DFT results

crystal, symmetry, system, method, remark, V/N [Å³/atom]
Ni3Bi, "Fmmm, orthorhombic", -, MACE-MPA-0 (machine-learned potential), -, 14
NbIr2Al, "Fm-3m, cubic", -, DFT-LDA, -, 15
Cs4TlI5, "I4, tetragonal", -, GGA-PBEsol, -, 53
D03 Cu3Al, -, [001] axis strained uniaxially by +1%, r²SCAN, -, 12
Ca3LaFe4C4, "I4mm, tetragonal", ε_biax = -1% in the (100) plane, GGA-PBEsol, -, 16
Rb2CaSnO4, "P2/m, monoclinic", -, GGA-PBEsol, -, 16
CaSnZnSb2, "Cmc21, orthorhombic", -, PET-MAD-S 1.6 (machine-learned potential), doubtful: it relaxed to a cell whose proportions differ from the given one's by over 8%, 28
MgCdSTe, "P3m1, trigonal", -, revTPSS, -, 29